First-principles data

| Crystal | Symmetry | System | Theory | Remark | Result |
|---|---|---|---|---|---|
| α-Al<sub>2</sub>O<sub>3</sub> | R-3c, No. 167 | F–Zr defect pair (FO–ZrAl), charge +1, spin 1/2, about C1 symmetry, nucleus: Al with 5 O at 1.76 to 2.00 Å, 2.9 Å from the atom with the most spin | PBEsol on HSE06 geometries | - | e²qQ/h of ²⁷Al 4.91 MHz; Voronoi spin population of the atom 0.046 electrons |
| La-doped InGaZnO<sub>4</sub> (R3m, 11.1% of Zn sites substituted, 1.4×10²¹ cm⁻³) | - | crystal with separate Ga and Zn layers, neutral dopants in a periodic supercell, undoped r2SCAN lattice parameters, without SOC | LAK on r2SCAN geometries | the same calculation in HSE06 missed its lab check | calculated shift in bandgap energy from the undoped to the doped crystal (host-like band edges) 0.239 eV |
| hydroxylated m-HfO<sub>2</sub>(-111) (2.3 terminal OH nm⁻², 2.3 bridging OH nm⁻²) | - | reaction O-H* + CoCp(CO)2 → O-Co(CO)2* + CpH (first ligand exchange), 1.31 nm² surface cell | RPBE//r2SCAN+rVV10 | not checked against measurements | adsorption energy prior to reaction, negative for binding 0.48 eV; energy change on going from the separated reactants to the separated products 1.16 eV; energy change from the separated reactants to the separated products, at the energetically preferred site found 1.17 eV; reaction energy from separated reactants to adsorbed products, before desorption 1.59 eV; energy cost of desorbing the gaseous product from the surface -0.43 eV |
| amorphous SiO<sub>2</sub> with a surface OH density of 4.1 nm⁻² | - | band of the O-H stretch of hydrogen-bonded OH bonded to Si (the lower in wavenumber of 2 such; one mode per cell) at the reacting site before the step O-H* + O-Si(nPr)Cl2* → (O)2Si(nPr)Cl* + HCl (earlier: Si(nPr)Cl3 binds at O-H and loses Cl as HCl), cell area 1.5 nm² | PBEsol | such values missed their lab check in r2SCAN+rVV10; one small patch, and a learned potential made the glass | harm. freq. 3208 cm-1 |
| 16.4 O atoms nm⁻² on initially bare CoSi<sub>2</sub>(111) ending in a Si-Co-Si trilayer | - | reaction 1/2 O2(g) → O(surface), 1.10 nm² surface cell | r2SCAN+rVV10 | not checked against measurements; a rebuilt layer, which a real surface needn't reach; the slab may be too thin | ΔE<sub>r</sub> averaged over coverage from 0 to this value -4.26 eV; average ΔE of reaction over the coverage range from 12.8 per nm² to the present coverage -4.68 eV |
| a 2-atom Nb cluster on bare Si(100), with buckled dimers (p(2×2)) | - | lowest form found, unreacted with the surface | PBEsol | the same calculation in r2SCAN+rVV10 missed its lab check; may include a change of the surface itself; rests on an intact structure that is metastable against reacting with the surface | ΔE per atom relative to bulk metal 1.18 eV |
| ruthenium(0001) carrying a quarter monolayer of oxygen in hcp hollows, (2×2) | - | gain peak (mostly the antisymmetric N-C stretch of CH3 bonded to N) in the infrared difference spectrum (after less before, reacting groups only, field normal to the surface, 20 cm-1 line width) of the step Hf(NMe2)4 → Hf(NMe2)3* + NMe2*, cell area 1.0 nm² | r2SCAN+rVV10 | such values missed their lab check in r2SCAN+rVV10; the product may have lower forms | harm. freq. 1154 cm-1 |
| tetragonal HfO<sub>2</sub>:Ga,V (P42/nmc, 9.38% Ga and 9.38% V relative to all cations) | - | cell and ions relaxed to zero stress, single Hf<sub>26</sub>Ga<sub>3</sub>V<sub>3</sub>O<sub>64</sub> SQS cell | PBEsol | not checked against measurements; the tetragonal cell is distorted, and is tetragonal only on average | mean high-frequency relative permittivity 5.32 |
| reaction RuCl2(CO)3* → RuCl(CO)3* + Cl* on Al-terminated RuAl(100) precovered with 1.9 CH3CH(CH2)CH3 per nm² | - | 1.07 nm² cell | harmonic transition-state theory on optB88-vdW//rev-vdW-DF2 | the same calculation in rev-vdW-DF2 missed its lab check on clean surfaces' barriers; no saddle was found on the path; may be too fast, as any rise to the separated fragments isn't counted | log10(reaction probability per collision from the gas) at 300 °C, site blocking by the layer ignored 0.0 |
| amorphous gallium zinc oxide with an atomic Ga:Zn ratio of 1:2 | - | Zn atom (with a share of the trapped electrons; neighbours O at 2.00, 2.18 and 2.30 Å; nearest metal Zn at 2.44 Å; 2.8 Å from the defect) at an O vacancy holding one H (charge -1; as H on metal; the missing O was bonded to 1 Ga and 3 Zn; nearest metals Ga at 1.8 Å, Zn at 2.1 Å, Zn at 2.2 Å, Zn at 2.8 Å and Zn at 3.2 Å) | r2SCAN | such values missed their lab check; a learned potential made the glass; metals trap two of the electrons, and in HSE06 such forms are almost never as stable as charge +1 | ⁶⁷Zn quadrupole coupling constant (C_Q) -28.5 MHz; EFG asymmetry parameter η 0.59 |
| N monomer on bare RuO<sub>2</sub>(110) | - | - | rev-vdW-DF2 | the same calculation in r2SCAN+rVV10 missed its lab check on barriers; the search for paths was incomplete; the adatom is metastable, as it's lower once it enters or rearranges the surface; a saddle lies slightly off the traced path | lowest-barrier direction's hop activation energy 1.253 eV; hopping diffusion barrier along the second easiest direction 1.298 eV |
| amorphous gallium zinc oxide with an atomic Ga:Zn ratio of 2:1 | - | Ga atom (bonded to 4 O at 1.78 to 1.90 Å) (the lower in coupling of 2 such), defect-free, melt-quenched sample 7 | LAK on r2SCAN geometries | such values missed their lab check; a learned potential made the glass | ⁷¹Ga C_Q -18.6 MHz |
| stibnite Sb<sub>2</sub>S<sub>3</sub> | - | Mg in an interstitial position (Mg<sub>i</sub>) | r2SCAN+rVV10 | - | shortest Mg–S bond length, q = +2 2.35 Å; shortest Mg–S bond length, q = 0 2.35 Å |
| a free-standing (101) film of 8 cation layers cut from polar orthorhombic (Pca21) ZrO2 | - | polar axis c, with 3 HF taken up on each face per 37 Å² cell | one-shot HSE06 on r2SCAN+rVV10 orbitals and geometries | not checked against measurements; includes the effect of the field from its faces' net charge; the bare film is only metastable; it may have no barrier to the lower form; only metastable | adsorption energy per HF relative to the bare film (negative if favorable) -1.858 eV |
| amorphous In-Ga-Zn oxide (In:Ga:Zn = 1:3:6) | - | O atom (neighbours Ga at 1.83 Å (which has 4 O), Zn at 1.93 Å (4 O), Zn at 1.93 Å (4 O)), defect-free, quenched sample 7 | r2SCAN | not checked against measurements; a learned potential made the glass | initial-state O 1s binding energy relative to the average for oxygen in the defect-free film -0.10 eV |
| O on C's site near the interface of nitrided SiO2 on the polar faces of 4H-SiC | - | 6.8 Å into the 4H-SiC from interface 1, the Si face, (0001), of 4H-SiC against nitrided SiO2 | HISS | one site in one model; the same calculation in HSE06 missed its lab check | E<sub>t</sub> − E<sub>v</sub> (+2/+1), 4H-SiC 2.30 eV; E<sub>t</sub> − E<sub>v</sub> (+1/0), 4H-SiC 2.66 eV |